| Formula | Symmetry | Method | Remark | Excess enthalpy over a mechanical mixture of P4/nmm TiAg2 and P4/nmm TiAu2 [meV per atom] |
|---|---|---|---|---|
| Ti-Ag-Au compound Ti4Ag3Au5 | Imm2 | PET-OMat-S (machine-learned potential) | doubtful: the cell and its end members may not have kept one structure | -8.495 |